Calculations on FeNi [P-6m2] ([1-100], [0001] shear strain component = +1.5%) with EAM (force field) yield a total energy per atom referenced to zero strain of 0.290 meV/atom and a shearing stress (τ) of 0.547 GPa. With PET-MAD-S 1.6 (machine-learned potential), we obtain for Ag₃Sn₂Zn₃ [Pmm2] ([010], [001] shear strain component = +3.38%) (remark: doubtful: it relaxed to a cell whose proportions differ from the given one's by over 8%) a total energy per atom referenced to zero strain of -0.259 meV/atom and a shearing stress (τ) of -0.083 GPa. Calculations on AlCu [Pmmn] (+3.6% biaxial strain parallel to (010)) with PBE+D3(BJ) (remark: doubtful) yield a total energy per atom referenced to zero strain of 14.86 meV/atom. With PET-OMAD-S (machine-learned potential), we obtain for thiospinel CoNi₂S₄ (+1.2% biaxial strain parallel to (001)) a total energy per atom referenced to zero strain of 4.037 meV/atom and a ⟨σ∥⟩ (tension positive) of 3.538 GPa.